DFT results

compound & case & method & remark & result \\
\hline
amorphous Al2O3 with 7.2 F per nm² & O atom (bonded to C and Al, and to Al of the surface) of intact adsorbed AlMe2(OiPr), coverage 0.90 per nm² & PBEsol ΔSCF on r2SCAN+rVV10 geometries & its lab check passed, but had no case like this; one small patch, and a learned potential made the glass; the surface is metastable, as it has a lower form; a bond of the surface opens & core-level O 1s binding energy (from the vacuum level of the adsorbate-free surface, calibrated to one measured line) 538.45 eV; core-level O 1s binding-energy shift (relative to the substrate's own line) 0.71 eV \\
OH-terminated α-cristobalite SiO$_{2}$(101) bearing 4.9 single Si–OH groups per square nanometer & surface O atom (bonded to H and Si, and to Sr of the adsorbate; 0.4 Å below the adsorbate-free surface's top heavy atom) beside intact adsorbed SrCp2, coverage 0.61 per nm² & r2SCAN ΔSCF on r2SCAN+rVV10 geometries & its lab check passed, but had no case like this & core-level O 1s binding energy (from the vacuum level of the adsorbate-free surface, calibrated to one measured line) 537.77 eV; core-level O 1s binding-energy shift (relative to the substrate's own line) -0.20 eV; initial-state part of the O 1s shift (relative to the substrate's own line) -0.06 eV; final-state (screening) part of the O 1s shift (relative to the substrate's own line) -0.14 eV \\
aminated monoclinic HfO$_{2}$(001) slab with 3.8 NH$_{2}$ and 3.8 OH per nm², both in bridge sites & O atom (bonded to O, and to Hf of the surface; accepting an H bond from N) of intact adsorbed O3, coverage 0.95 per nm² & HSE06 ΔSCF on r2SCAN+rVV10 geometries & its lab check passed, but had no case like this; the surface is metastable, as it has a lower form; at best metastable, as a reacted form is lower; a bond of the surface opens & core-level O 1s binding energy (from the vacuum level of the adsorbate-free surface, calibrated to one measured line) 535.87 eV; core-level O 1s binding-energy shift (relative to the substrate's own line) 1.17 eV \\